First-principles data

crystal & space group & system & method & remark & result \\
\hline
SrCoIn & #62 & - & LDA & - & volume 21.2 Å³ per atom \\
In$_{5}$PBi$_{4}$ & #82 & at 3 GPa & PET-OMat-S (machine-learned potential) & - & volume 34.3 Å³ per atom \\
RuPtP & #216 & -1% biaxial strain in the (110) plane & PBEsol+DMFT & - & computed band gap 0.00 eV \\
Ta$_{3}$W$_{3}$Ti$_{2}$ & #71 & - & r²SCAN+rVV10 & doubtful: it includes the strain energy of another functional's geometry & energy of formation -0.03 eV per atom \\
CsMnC3N3 & Fm-3m & - & MN15-L & - & net moment 0.12 μB per atom \\
C$_{4}$Br$_{4}$S$_{3}$ & #2 & at 3 GPa & LDA & - & hole mass (harmonic mean over directions) 2.450 m_e \\
Sr2UCdO6 & Fm-3m & - & HSE06 & - & energy of formation -2.71 eV per atom \\
Ti$_{4}$FeRh & #123 & -1% uniaxial strain along [110] & LAK & - & density of states within about 0.2 eV of the Fermi level 0.700 states/eV per atom \\
orthorhombic Cr$_{3}$C$_{2}$ & - & - & OFR2 & - & density of states within about 0.4 eV of the Fermi level 0.691 states/eV per atom \\
HgGeS & Cmcm & - & PBEsol & - & computed band gap 0.00 eV \\
HfGeW2Si2 & Amm2 & - & r2SCAN & - & energy of formation 0.11 eV per atom \\
BaZrTi$_{2}$O$_{7}$ & #5 & - & rigid-ion Morse (force field) & - & shear modulus (Hill average) 48.47 GPa; Young's modulus (Hill average) 124.5 GPa; Poisson's ratio (Hill average) 0.285; longitudinal speed of sound in a polycrystal 6.100 km/s; transverse speed of sound in a polycrystal 3.346 km/s; elastic Debye temperature 448.2 K \\